Computed values

Calculations on trigonal AlB2P2Sb in P3m1 with PBEsol yield an elastic Debye temperature of 564.4 K.
With MACE-MPA-0 (machine-learned potential), we obtain for Lu3BiO3 in C2/m (remark: doubtful: it relaxed to a cell whose proportions differ from the given one's by over 8%) an elastic Debye temperature of 238.7 K.
Calculations on orthorhombic Hf5Au in Cmmm with PBEsol yield an elastic Debye temperature of 192.8 K.
Calculations on tetragonal SrAg2Se2 in I4/mmm with SevenNet-0 (machine-learned potential) yield an elastic Debye temperature of 160.3 K.